Sr6RhPd (Amm2, no. 38) / r2SCAN+rVV10 / imaginary dielectric function ε2 (interband only) at 3 eV: 5.3 / imaginary dielectric function ε2 (interband only) at 5 eV: 2.0
half-Heusler LiInSn / DFT-r2SCAN / imaginary dielectric function ε2 (interband only) at 0.5 eV: 4.6 / imaginary dielectric function ε2 (interband only) at 0.75 eV: 13 / imaginary dielectric function ε2 (interband only) at 1 eV: 27 / imaginary dielectric function ε2 (interband only) at 1.25 eV: 27 / imaginary dielectric function ε2 (interband only) at 1.5 eV: 22 / imaginary dielectric function ε2 (interband only) at 2 eV: 21